Relaxed structures from a DFT study of a free-standing (101) film of 8 cation layers cut from monoclinic (P21/c) Hf0.5Zr0.5O2; Hf and Zr in alternate planes, with 2 H2O taken up on each face per 41 Å² cell

They can include metastable forms, forms that only their symmetry keeps from distorting, and reference structures, such as a clean host or a free molecule. Many lattices were held, and may come from another functional. Learned potentials proposed many of the starting structures, and made any amorphous part.

A film (8 H, 8 Hf, 36 O and 8 Zr atoms), relaxed in r2SCAN+rVV10:
60
Lattice="5.2088 0 0 0 7.9019 0 0 0 30.3" pbc="T T F"
H 0.046 3.217 7.02
H 3.765 0.634 7.314
O 0.43 3.89 7.59
O 4.536 1.062 7.701
H 1.476 2.217 8.26
H 3.812 2.509 8.656
O 1.634 1.517 8.916
O 3.957 6.474 9.052
Hf 0.127 0.099 9.298
Zr 5.085 4.766 9.286
O 3.65 3.149 9.384
O 1.299 6.324 9.485
O 1.024 3.693 10.646
O 3.927 0.589 10.687
Zr 2.398 2.244 10.856
Hf 2.802 6.644 10.898
O 1.289 0.454 11.158
O 4.121 5.122 11.209
O 1.578 5.718 12.319
O 3.868 2.618 12.369
Hf 0.202 4.257 12.565
Zr 4.985 0.812 12.68
O 3.542 7.283 12.846
O 1.327 2.472 12.86
O 3.937 4.664 14.045
O 0.926 7.718 14.053
Zr 2.382 6.303 14.237
Hf 2.81 2.872 14.34
O 1.272 4.49 14.544
O 4.247 1.451 14.59
O 1.641 1.86 15.709
O 3.875 6.724 15.755
Hf 0.205 0.438 15.959
Zr 4.985 4.911 16.062
O 3.531 3.493 16.246
O 1.333 6.548 16.253
O 3.93 0.836 17.439
O 0.936 3.927 17.453
Zr 2.381 2.498 17.619
Hf 2.805 6.953 17.735
O 1.263 0.692 17.929
O 4.183 5.495 17.98
O 3.892 2.855 19.142
O 1.515 6.088 19.09
Zr 5.001 1.063 19.443
Hf 0.196 4.566 19.4
O 1.323 2.718 19.611
O 3.629 7.515 19.653
O 3.902 4.884 20.813
O 1.045 0.157 20.913
Hf 2.73 3.208 21.001
Zr 2.48 6.443 21.013
O 1.352 4.735 21.247
O 4.237 1.79 21.383
H 1.207 0.797 21.642
H 4.08 1.09 22.038
O 1.931 2.243 22.598
O 3.035 7.317 22.709
H 1.162 2.67 22.987
H 2.651 0.088 23.28

A film (8 H, 8 Hf, 36 O and 8 Zr atoms), relaxed in r2SCAN+rVV10:
60
Lattice="5.2088 0 0 0 7.9019 0 0 0 30.4" pbc="T T F"
H 0.948 4.197 6.987
H 5.06 1.934 7.585
O 0.318 3.987 7.677
O 4.549 1.216 7.992
H 2.51 1.251 8.351
H 3.802 2.599 8.861
O 1.892 1.232 9.096
O 3.979 6.517 9.226
Hf 0.152 0.109 9.479
Zr 5.081 4.788 9.46
O 3.573 3.249 9.563
O 1.311 6.286 9.672
O 0.949 3.596 10.785
O 3.966 0.617 10.883
Zr 2.411 2.232 11.021
Hf 2.808 6.678 11.071
O 1.274 0.447 11.346
O 4.178 5.208 11.404
O 3.852 2.645 12.532
O 1.632 5.663 12.467
Hf 0.206 4.254 12.731
Zr 4.984 0.828 12.857
O 1.33 2.461 13.029
O 3.484 7.349 13.031
O 3.945 4.678 14.211
O 0.875 7.664 14.211
Zr 2.381 6.298 14.402
Hf 2.807 2.881 14.504
O 1.267 4.477 14.706
O 4.288 1.503 14.766
O 1.68 1.815 15.861
O 3.866 6.736 15.918
Hf 0.205 0.433 16.122
Zr 4.982 4.915 16.221
O 3.494 3.529 16.413
O 1.332 6.535 16.416
O 3.933 0.844 17.598
O 0.904 3.89 17.602
Zr 2.379 2.492 17.777
Hf 2.806 6.955 17.891
O 1.261 0.681 18.09
O 4.202 5.513 18.14
O 1.534 6.062 19.24
O 3.887 2.86 19.299
Zr 4.997 1.066 19.598
Hf 0.195 4.56 19.555
O 1.322 2.713 19.768
O 3.619 7.524 19.811
O 3.904 4.884 20.97
O 1.036 0.143 21.061
Hf 2.729 3.207 21.158
Zr 2.482 6.439 21.168
O 1.352 4.732 21.406
O 4.243 1.795 21.54
H 1.2 0.785 21.788
H 4.081 1.09 22.191
O 1.927 2.232 22.749
O 3.031 7.33 22.859
H 1.153 2.655 23.134
H 2.641 0.112 23.413

A film (8 H, 8 Hf, 36 O and 8 Zr atoms), relaxed in r2SCAN+rVV10:
60
Lattice="5.2088 0 0 0 7.9019 0 0 0 30.6" pbc="T T F"
H 0.455 4.213 6.982
H 4.917 1.998 7.913
O 0.253 3.993 7.89
O 4.542 1.143 8.18
H 2.693 1.172 8.685
H 3.023 3.256 8.938
O 1.932 1.28 9.293
O 4.005 6.53 9.443
Hf 0.179 0.128 9.672
Zr 5.112 4.802 9.686
O 3.36 3.498 9.81
O 1.342 6.287 9.86
O 0.816 3.48 10.989
O 3.978 0.651 11.08
Zr 2.407 2.225 11.246
Hf 2.833 6.687 11.268
O 1.284 0.426 11.553
O 4.294 5.316 11.648
O 1.727 5.579 12.647
O 3.855 2.67 12.732
Hf 0.22 4.248 12.942
Zr 4.993 0.83 13.051
O 1.35 2.438 13.232
O 3.441 7.408 13.238
O 3.965 4.683 14.42
O 0.84 7.605 14.391
Zr 2.399 6.29 14.592
Hf 2.823 2.88 14.705
O 1.281 4.463 14.906
O 4.331 1.526 14.962
O 1.716 1.777 16.047
O 3.873 6.734 16.114
Hf 0.216 0.421 16.311
Zr 4.997 4.911 16.417
O 3.496 3.532 16.613
O 1.346 6.525 16.608
O 3.951 0.837 17.791
O 0.907 3.866 17.791
Zr 2.394 2.479 17.97
Hf 2.819 6.948 18.084
O 1.274 0.669 18.284
O 4.22 5.51 18.335
O 1.55 6.045 19.429
O 3.897 2.849 19.493
Hf 0.206 4.548 19.748
Zr 5.011 1.057 19.791
O 1.334 2.702 19.962
O 3.628 7.519 20.004
O 3.916 4.874 21.162
O 1.045 0.13 21.254
Hf 2.739 3.197 21.352
Zr 2.495 6.428 21.36
O 1.363 4.722 21.598
O 4.254 1.785 21.736
H 1.212 0.771 21.981
H 4.092 1.081 22.387
O 1.932 2.221 22.938
O 3.039 7.312 23.055
H 1.154 2.643 23.316
H 2.65 0.087 23.618

A film (8 H, 8 Hf, 36 O and 8 Zr atoms), relaxed in r2SCAN+rVV10:
60
Lattice="5.2088 0 0 0 7.9019 0 0 0 30.3" pbc="T T F"
H 0.851 3.905 6.981
H 4.676 2.108 7.73
O 0.351 3.599 7.74
O 4.353 1.177 7.883
H 3.392 1.232 8.108
H 1.439 2.192 8.354
O 1.721 1.394 8.851
O 3.968 6.501 9.125
Zr 4.943 4.686 9.438
Hf 0.199 0.03 9.455
O 3.396 3.452 9.623
O 1.31 6.259 9.584
O 0.816 3.51 10.737
O 3.946 0.634 10.753
Zr 2.447 2.304 10.904
Hf 2.807 6.667 11.007
O 1.278 0.4 11.216
O 4.351 5.399 11.399
O 1.763 5.557 12.384
O 3.868 2.678 12.455
Hf 0.232 4.246 12.679
Zr 4.993 0.84 12.758
O 1.355 2.43 12.953
O 3.413 7.447 12.956
O 3.965 4.689 14.143
O 0.825 7.596 14.093
Zr 2.408 6.3 14.317
Hf 2.824 2.876 14.414
O 1.284 4.463 14.63
O 4.34 1.528 14.673
O 1.727 1.769 15.761
O 3.879 6.736 15.834
Hf 0.218 0.422 16.022
Zr 4.999 4.909 16.136
O 3.502 3.528 16.328
O 1.352 6.529 16.319
O 3.958 0.837 17.506
O 0.914 3.866 17.507
Zr 2.401 2.478 17.684
Hf 2.823 6.95 17.801
O 1.28 0.668 17.999
O 4.223 5.509 18.053
O 1.554 6.045 19.144
O 3.902 2.849 19.208
Zr 5.017 1.057 19.505
Hf 0.212 4.547 19.464
O 1.34 2.701 19.677
O 3.632 7.521 19.719
O 3.922 4.873 20.879
O 1.049 0.127 20.968
Hf 2.745 3.196 21.067
Zr 2.5 6.428 21.075
O 1.369 4.72 21.313
O 4.262 1.786 21.45
H 1.214 0.768 21.696
H 4.1 1.081 22.1
O 1.941 2.218 22.654
O 3.042 7.316 22.769
H 1.164 2.638 23.036
H 2.652 0.101 23.319
